First-principles data

## tellurium-doped AlP (F-43m) with a dopant concentration of 7.6×10²⁰ atoms/cm³ (3.12% of the phosphorus replaced), periodic array of neutral dopants, at the undoped r2SCAN lattice, no spin-orbit coupling
LAK on r2SCAN geometries results
remark: not checked against measurements
EV(doped) − EV(undoped) with the host cores aligned: -0.037 eV
VBM spectral weight: 100 %
VBM weight on Te: 3.8 %
doping-induced conduction band edge shift (aligned at the host cores): -0.059 eV
unfolded spectral weight of the conduction band minimum: 99 %
percentage contribution of tellurium to the conduction band minimum (CBM): 2.6 %

## bare anatase TiO2 (001) slab, etch step CH3Cl(g) → CH3 (on 1 O) + Cl (on 1 Ti), with the surface's Ti-O parted (CH3Cl breaking its C-Cl bond), 1.28 nm² cell
transition-state theory on r2SCAN+rVV10 results
remark: not checked against measurements; the surface is metastable, as it has a lower form
log10 of the pseudo-first-order rate constant in s⁻¹ per free site, from the gas at 1 Torr and 25 °C: -3.0
log10 of the pseudo-first-order rate constant in s⁻¹ per free site, from the gas at 1 Torr and 250 °C: -1.0
log10 of the pseudo-first-order rate constant in s⁻¹ per free site, from the gas at 1 Torr and 600 °C: 0.3
log10 of the kinetic constant in s⁻¹ for the adsorbed molecule passing over the barrier at 25 °C: -1.9
log10 of the kinetic constant in s⁻¹ for the adsorbed molecule passing over the barrier at 250 °C: 4.1
log10 of the kinetic constant in s⁻¹ for the adsorbed molecule passing over the barrier at 600 °C: 7.3